First-principles data

When cubic perovskite BaNbO₃ in Pm3̄m, cubic is calculated with DFT-r2SCAN, the imaginary part of the interband dielectric function at 3 eV is 0.54 and the imaginary part of the interband dielectric function at 5 eV is 3.0.
We ran DFT-r2SCAN on CaCuZn₃ in Cmcm, orthorhombic and found that its imaginary part of the interband dielectric function at 3 eV is 3.0 and its imaginary part of the interband dielectric function at 5 eV is 4.5.
We ran DFT-r2SCAN on La₂Rh₅Ga₄ in Fmmm, orthorhombic and found that its imaginary part of the interband dielectric function at 0.5 eV is 87, its imaginary part of the interband dielectric function at 0.75 eV is 73, its imaginary part of the interband dielectric function at 1 eV is 35, its imaginary part of the interband dielectric function at 1.25 eV is 25, its imaginary part of the interband dielectric function at 1.5 eV is 20 and its imaginary part of the interband dielectric function at 2 eV is 16.
We ran DFT-r2SCAN on Sc₂GeAs in Cmcm, orthorhombic and found that its imaginary part of the interband dielectric function at 3 eV is 14 and its imaginary part of the interband dielectric function at 5 eV is 9.1.
We ran r2SCAN+rVV10 on SrCaY2Se4 in P2/m and found that its imaginary part of the interband dielectric function at 0.5 eV is 0.67, its imaginary part of the interband dielectric function at 0.75 eV is 0.48, its imaginary part of the interband dielectric function at 1 eV is 8.1, its imaginary part of the interband dielectric function at 1.25 eV is 3.8, its imaginary part of the interband dielectric function at 1.5 eV is 1.9 and its imaginary part of the interband dielectric function at 2 eV is 1.1.
We ran DFT-r2SCAN on Ca3Pd2Pt in Cmmm and found that its imaginary part of the interband dielectric function at 0.5 eV is 50, its imaginary part of the interband dielectric function at 0.75 eV is 48, its imaginary part of the interband dielectric function at 1 eV is 63, its imaginary part of the interband dielectric function at 1.25 eV is 36, its imaginary part of the interband dielectric function at 1.5 eV is 22 and its imaginary part of the interband dielectric function at 2 eV is 9.6.
We ran DFT-r2SCAN on MgZrNi₂ in P4/mmm, tetragonal and found that its imaginary part of the interband dielectric function at 3 eV is 13 and its imaginary part of the interband dielectric function at 5 eV is 8.0.
When Zr₂InN in Cmcm, orthorhombic is calculated with DFT-r2SCAN, the imaginary part of the interband dielectric function at 0.5 eV is 44, the imaginary part of the interband dielectric function at 0.75 eV is 45, the imaginary part of the interband dielectric function at 1 eV is 31, the imaginary part of the interband dielectric function at 1.25 eV is 27, the imaginary part of the interband dielectric function at 1.5 eV is 25 and the imaginary part of the interband dielectric function at 2 eV is 15.
When NiTi₂S₄ in Fd3̄m, cubic is calculated with DFT-r2SCAN, the imaginary part of the interband dielectric function at 0.5 eV is 40, the imaginary part of the interband dielectric function at 0.75 eV is 47, the imaginary part of the interband dielectric function at 1 eV is 27, the imaginary part of the interband dielectric function at 1.25 eV is 28, the imaginary part of the interband dielectric function at 1.5 eV is 17 and the imaginary part of the interband dielectric function at 2 eV is 7.2.
When BaAgN in C2/m, monoclinic is calculated with r2SCAN+rVV10, the imaginary part of the interband dielectric function at 3 eV is 4.1 and the imaginary part of the interband dielectric function at 5 eV is 3.3.
When YScMgAl in F4̄3m, cubic is calculated with DFT-r2SCAN, the imaginary part of the interband dielectric function at 0.5 eV is 1.9, the imaginary part of the interband dielectric function at 0.75 eV is 36, the imaginary part of the interband dielectric function at 1 eV is 23, the imaginary part of the interband dielectric function at 1.25 eV is 26, the imaginary part of the interband dielectric function at 1.5 eV is 28 and the imaginary part of the interband dielectric function at 2 eV is 23.
We ran DFT-r2SCAN on La₆IrPt₅ in C2/m, monoclinic and found that its imaginary part of the interband dielectric function at 3 eV is 16 and its imaginary part of the interband dielectric function at 5 eV is 9.2.
We ran DFT-r2SCAN on Ca8RhSn2 in C2/m and found that its imaginary part of the interband dielectric function at 3 eV is 8.9 and its imaginary part of the interband dielectric function at 5 eV is 3.9.
When ZrAgSi in P6̄m2, hexagonal is calculated with DFT-r2SCAN, the imaginary part of the interband dielectric function at 3 eV is 15 and the imaginary part of the interband dielectric function at 5 eV is 11.
We ran DFT-r2SCAN on Pt₄Si in I4/m, tetragonal and found that its imaginary part of the interband dielectric function at 3 eV is 10 and its imaginary part of the interband dielectric function at 5 eV is 8.5.
When Mg₅Rh₆Si in Cmmm, orthorhombic is calculated with DFT-r2SCAN, the imaginary part of the interband dielectric function at 0.5 eV is 61, the imaginary part of the interband dielectric function at 0.75 eV is 34, the imaginary part of the interband dielectric function at 1 eV is 20, the imaginary part of the interband dielectric function at 1.25 eV is 14, the imaginary part of the interband dielectric function at 1.5 eV is 12 and the imaginary part of the interband dielectric function at 2 eV is 15.